P (#38), neutral single vacancy (site 4 of 4), supercell of 24 atoms by GW (G₀W₀@r2SCAN) => calculated maximum gap around the Fermi energy 0.752 eV, calculated electronic gap between occupied and empty levels 0.531 eV; vs expt.: undoped P (bulk phosphorene (black phosphorus)): band gap 0.3 eV (298 K, bulk)
AlSb (F-43m) by r2SCAN => static relative permittivity 11.5; vs expt.: static permittivity 11 (300 K)
Sr₂Ru₂As₂N (#12) by r2SCAN => unit cell dimension a 11.50 Å, lattice constant b 4.020 Å, length of lattice vector c 7.214 Å
Rb₂VF₂Cl₄ (#12), (110)-oriented surface, 22.4 Å thick by HSEsol => magnetic moment per atom 0.11 μB/atom
PdAu₄In (#12) by r2SCAN => mean density of states in a window of roughly ±0.2 eV centred on E_F 0.291 states/eV per atom
W₃MoGeSi₇ (#44), Nb substituting for W (next to 1 Ge and 9 Si), 1 in every 9 substituted by PBEsol => energy of substitution -0.50 eV
TiMo₂Se₂Te₄ (#156), Br substituting for Te (site 2 of 4), 1 in every 16 substituted by r2SCAN+rVV10 => unit cell dimension a 3.514 Å, length of lattice vector c 20.96 Å, average nearest-neighbor distance at the 3-coordinate dopant site 2.619 Å, relative change in volume per atom -1.387 %
Au₃Ag₂In₃ (#193), (101̄1)-oriented surface, 11.0 Å thick by WC => E_vac − E_F 4.38 eV
YRhAu₂ (#119) by HSE06 => calculated band gap 0.00 eV
Fe5Al8 (I-43m), Pt substituting for Fe (12-fold site), 1 in 10 by r2SCAN => energy of substitution -1.13 eV
Ba₂SrMnS₅O (#107) by r2SCAN (remark: doubtful: it includes the strain energy of another functional's geometry) => ΔH_f -1.62 eV/atom
V6Mo, (100) film, about 9 Å thick ({332} on the underlying cubic axes) by HSE06 => E_vac − E_F 3.95 eV
CaMg₂SbAs (#156) by PBEsol => calculated band gap 0.94 eV
GeSeTe (#156), atomically thin sheet, 3-layer-thick film by rMS-RPBEl (remark: doubtful) => E_vac − E_F 5.03 eV
K2TaNbO6 (Imm2), neutral O vacancy (site 1 of 3), 30-atom cell by r2SCAN (remark: doubtful: the moment doesn't fit the electron count, so bands are partly filled on this k-mesh) => net magnetic moment of the simulation cell (spin only) 0.868 Bohr magnetons, largest single-site spin moment (m_max) 0.067 Bohr magnetons
IrPTe (#14), (001)-oriented surface, 6.0 Å thick by LDA => E_vac − E_F 4.96 eV
InSbTe₂ (#166), (101̄0)-oriented surface, 7.7 Å thick by HSE06 => ionization energy 4.57 eV
Au4InSb (P2/c) by PBEsol => unit cell dimension a 7.102 Å, lattice constant b 6.494 Å, length of lattice vector c 5.537 Å
Nb₂CoRh (#12) by r2SCAN => atomic volume 14.9 Å^3/atom
Hf₃GeO₈ (#10), neutral O interstitial, supercell of 24 atoms by HSE06 => calculated maximum gap around the Fermi energy 4.911 eV, calculated electronic gap between occupied and empty levels 4.911 eV
HgMgTe2 (R3m), (11-20) surface, 9.2 Å film by PBEsol => electron affinity (EA) 4.08 eV
Mn₃GaN (#166), O substituting for N, 1 in every 7 substituted by LDA => mean density of states in a window of roughly ±0.4 eV centred on E_F 0.809 states/eV per atom, spin polarization P close to the Fermi level -9.88 %, net magnetic moment of the simulation cell (spin only) 21.21 Bohr magnetons, largest single-site spin moment (m_max) 1.111 Bohr magnetons
Sc6Ru5Sn (Immm), (001) surface, 13.5 Å film by HSE06 => calculated band gap 0.00 eV
Sc₃Pd₂Al₃Si (#157), neutral antisite Pd on the Sc sublattice, supercell of 54 atoms by PBEsol => mean density of states in a window of roughly ±0.4 eV centred on E_F 0.461 states/eV per atom